At the DFT-PBE level, NiCu8Sb3 (I-4m2) (+1% uniaxial strain along [001]) shows a calculated band gap of 0.00 eV. At the BLYP level, GeSnO4 (F-43m) shows a calculated band gap of 1.79 eV.